Q: What does optB88-vdW//r²SCAN+rVV10 give for the reaction O-H* + MoF6 → O-MoF5* + HF at a full inhibitor layer of bis(dimethylamino)dimethylsilane (bound by SiMe2(NMe2)2 + H* → SiC4H12N* + C2H7N; 2.1 per nm²), less one molecule per cell, on amorphous SiO2 with 4.1×10¹⁴ OH/cm² (supercell area of 1.45 nm²) (remark: not checked against measurements; one patch of a glass that a learned potential made; the reference layer relaxed to a lower form; the slab has a lower form)?
A: The ETS relative to the separated reactants is 0.47 eV, the reaction energy before product desorption, relative to the separated reactants is -0.37 eV and the overall reaction energy, separated reactants to separated products is -0.04 eV.

Q: What does rev-vdW-DF2//r²SCAN+rVV10 give for the reaction N-H* + Ru(EtCp)2 → N-Ru(EtCp)* + EtCpH (Ru(EtCp)2 = bis(ethylcyclopentadienyl)ruthenium) at a full inhibitor layer of butylamine (bound by BuNH2 → C4H11N*; 1.7 per nm²), less one molecule per cell, on amorphous Si3N4 with 4.3 NH2 and 4.3 NH per nm² (1.16 nm² cell) (remark: not checked against measurements; an unconfirmed saddle; its edge-sharing tetrahedra may be unusually reactive; one patch of a glass that a learned potential made; the slab has a lower form)?
A: The ETS relative to the separated reactants is 1.69 eV, the surface reaction barrier starting from the adsorbed state is 2.63 eV and the TS energy on the inhibited surface relative to that on the uninhibited surface, each at its best site is 0.07 eV.

Task: estimate the r²SCAN+rVV10 result for the reaction Ru(tmm)(CO)3 → Ru(tmm)(CO)2* + CO* (Ru(tmm)(CO)3 = tricarbonyl(trimethylenemethane)ruthenium) at a full inhibitor layer of 1-hexyne (bound by BuCCH → C6H9* + ½ H2; 6.3 per nm²) on clean Ru(0001) surface (supercell area of 1.57 nm²) (remark: not checked against measurements; from a constrained structure, not a true saddle).
Answer: ETS relative to the separated reactants 7.63 eV, surface reaction barrier starting from the adsorbed state 8.01 eV and TS energy on the inhibited surface relative to that on the uninhibited surface, each at its best site 11.57 eV

Task: estimate the rev-vdW-DF2//r²SCAN+rVV10 result for the reaction O-H* + MoCl5 → O-MoCl4* + HCl at a full inhibitor layer of ethanol (bound by EtOH + OH* → C2H5O* + H2O; 5.4 per nm²) on amorphous Al2O3 with 7.2 OH per nm² (1.11 nm² cell) (remark: not checked against measurements; from a constrained structure, not a true saddle; one patch of a glass that a learned potential made; the slab has a lower form).
Answer: ETS relative to the separated reactants 1.17 eV, surface reaction barrier starting from the adsorbed state 1.97 eV and TS energy on the inhibited surface relative to that on the uninhibited surface, each at its best site 2.18 eV

Q: What does rev-vdW-DF2//r²SCAN+rVV10 give for the reaction [S]* + Si2Cl6 → Cl* + [S]Si(SiCl3)Cl2* at a full inhibitor layer of butanethiol (bound by BuSH → C4H9* + S* + ½ H2; 2.7 per nm²) on bare W(110) (1.48 nm² cell) (remark: not checked against measurements; an unconfirmed saddle)?
A: The ETS relative to the separated reactants is 0.33 eV and the surface reaction barrier starting from the adsorbed state is 0.94 eV.

Q: What does HSE06-D3(BJ)//r²SCAN+rVV10 give for the reaction O-H* + Hf(MeCp)2Me(OMe) → O-Hf(MeCp)2(OMe)* + CH4 (Hf(MeCp)2Me(OMe) = methoxo(methyl)bis(methylcyclopentadienyl)hafnium) at a full inhibitor layer of bis(dimethylamino)dimethylsilane (bound by SiMe2(NMe2)2 + H* → SiC4H12N* + C2H7N; 1.7 per nm²) on amorphous HfO2 with 6.7×10¹⁴ OH/cm² (supercell area of 1.19 nm²) (remark: not checked against measurements; a surface atom is drawn up, over an unknown barrier; an unconfirmed saddle; one patch of a glass that a learned potential made)?
A: The ETS relative to the separated reactants is 1.46 eV, the surface reaction barrier starting from the adsorbed state is 2.30 eV and the TS energy on the inhibited surface relative to that on the uninhibited surface, each at its best site is 2.12 eV.

Q: What does optB88-vdW//r²SCAN+rVV10 give for the reaction Mo(NtBu)2(NMe2)2 → Mo(NtBu)(NMe2)2* + NtBu* (Mo(NtBu)2(NMe2)2 = bis(tert-butylimido)bis(dimethylamido)molybdenum) at a full inhibitor layer of (dimethylamino)trimethylsilane (bound by SiMe3(NMe2) → SiC5H14N* + ½ H2; 2.0 per nm²), less one molecule per cell, on clean Mo(110) surface (supercell area of 1.54 nm²) (remark: not checked against measurements; the inhibitors move aside, over an unknown barrier)?
A: The ETS relative to the separated reactants is -2.48 eV, the surface reaction barrier starting from the adsorbed state is 0.54 eV, the TS energy on the inhibited surface relative to that on the uninhibited surface, each at its best site is 1.74 eV and the reaction energy before product desorption, relative to the separated reactants is -3.22 eV.

Q: What does r²SCAN on r²SCAN+rVV10 geometries give for the reaction Si-O + H2O → Si-OH + H-O of one molecule with one Si-O bond in B-doped silica glass with B/Si = 4/15 (simulated as Si30B8O72) (at one 1.63 Å bond picked for a low transition state and for a low product, with the attacked Si bonded to 4 O, and the leaving O to 1 B and 1 Si at an angle of 137° to the bond) (remark: barely checked against measurements; the glass is a bond-switching model; probably about 0.2 eV too low, to judge by coupled cluster on molecules)?
A: The transition state energy ETS (referenced to the free gas and pristine glass) is 0.55 eV and the activation energy relative to the molecule's lowest-energy state next to the bond is 0.56 eV.

Task: estimate the r²SCAN on r²SCAN+rVV10 geometries result for the reaction Hf-N + NH3 → Hf-NH2 + H-N of one molecule with one Hf-N bond in Hf2Si2O5N2 (amorphous) (at one 2.06 Å Hf–N bond selected for a low transition-state energy, attacked Hf coordinated by 3 O and 2 N, leaving N by 4 Hf at 94°, 103° and 136° to that bond) (remark: barely checked against measurements; a learned potential made the glass; other bonds change too; probably about 0.2 eV too low, to judge by coupled cluster on molecules; the search is unsure in glasses with a metal; the attacked bond doesn't fully break).
Answer: transition state energy ETS (referenced to the free gas and pristine glass) 0.33 eV and activation energy relative to the molecule's lowest-energy state next to the bond 1.47 eV

Q: What does optB88-vdW//r²SCAN+rVV10 give for the reaction AlMe3 → C3H8Al* + H* (by C-H scission; AlMe3 = trimethylaluminium) at a full inhibitor layer of acetic acid (bound by AcOH → C2H3O2* + ½ H2; 6.7 per nm²), less one molecule per cell, on clean Cu(111) surface (supercell area of 1.48 nm²) (remark: not checked against measurements; the inhibitors move aside, over an unknown barrier)?
A: The ETS relative to the separated reactants is 0.63 eV, the surface reaction barrier starting from the adsorbed state is 1.65 eV, the TS energy on the inhibited surface relative to that on the uninhibited surface, each at its best site is 0.21 eV and the reaction energy before product desorption, relative to the separated reactants is -0.27 eV.